Computed values

[HSE06] O vacancy with 2 La in place of 2 Hf beside it near the interface of orthorhombic HfO2(100) on amorphous SiO2, in orthorhombic HfO2, 0.3 Å from interface 1 (remark: one site in one model; a hybrid's energy for a metal is a doubtful reference; not checked against measurements): passivation reaction energy (negative if exothermic) exchanging atoms with double hcp La and hcp Hf (Fermi level at mid-gap of orthorhombic HfO2) = 1.04 eV